Simulation summary

## ZrTi2AlIn2 (No. 139)
PET-OMat-S (machine-learned potential) results
min. optical phonon freq. at Γ (imag. as negative): 72.46 1/cm

## YAuP2 (No. 119), keeping the YNiP2 lattice
PBEsol results
density of electronic states g(E) within roughly 0.2 eV on either side of the Fermi level: 0.202 states/eV per atom
average Fermi velocity: 6.286 10⁵ m/s
direction-averaged Drude plasma frequency: 4.059 eV
basal-plane Drude plasma energy ħω_p: 4.300 eV
ω_p ∥ c: 3.530 eV
orientation-averaged ρλ product: 22.93 10⁻¹⁶ Ω m²

## In3Ga5Sb8 (No. 156)
N12-SX results
calculated E_g: 0.2 eV

## NaNiTiS4 (No. 8), at 2.5 GPa
MACE-MPA-0 (machine-learned potential) results
remark: without LO-TO splitting
highest optical phonon frequency at Γ: 369 1/cm

## HfO (No. 189)
MN15-L results
density of electronic states g(E) within roughly 0.2 eV on either side of the Fermi level: 0.021 states/eV per atom

## Zr2TiCu (No. 123)
LDA results
density of electronic states g(E) within roughly 0.2 eV on either side of the Fermi level: 0.750 states/eV per atom
average Fermi velocity: 3.172 10⁵ m/s
G_H: 46.51 GPa
Young's modulus (Voigt–Reuss–Hill average): 124.2 GPa
elastic modulus C11: 191.0 GPa
elastic modulus C12: 71.96 GPa

## NaTe (No. 194)
HSE06 results
density of electronic states g(E) within roughly 0.4 eV on either side of the Fermi level: 0.336 states/eV per atom

## Nb2ZnGa5 (No. 65)
r²SCAN results
cell volume per atom: 16 Å3/atom

## tetragonal CsN3
PET-MAD-S 1.6 (machine-learned potential) results
cell volume per atom: 22 Å3/atom

## BaGaGeF (No. 129)
LDA results
density of electronic states g(E) within roughly 0.2 eV on either side of the Fermi level: 0.096 states/eV per atom

## Ni2CuSn (No. 119)
r2SCAN+rVV10 results
heat of formation: -0.1 eV/atom

## Ba2TaSnO6 (No. 225)
SCAN+rVV10 results
heat of formation: -2.9 eV/atom